The ligand transfer F* + SnCl4 → Cl* + SnFCl3, which hands Cl to a top In atom (originally bonded to 3 O and 3 F) on fluorinated bixbyite In<sub>2</sub>O<sub>3</sub>(111) with 3.4 F/nm² (lateral cell area of 1.78 nm²) was studied in RPBE//r²SCAN+rVV10 (remark: r2SCAN+rVV10 missed its lab check on barriers; a higher saddle may lie on the way; the barrier may be largely the molecule's release from another site; the reagent may bind far more strongly at the surface's O), where its E<sub>a</sub> from the adsorbed state equals 1.04 eV and its overall energy barrier, desorption included (largest energy rise from any state to any later state) equals 1.17 eV.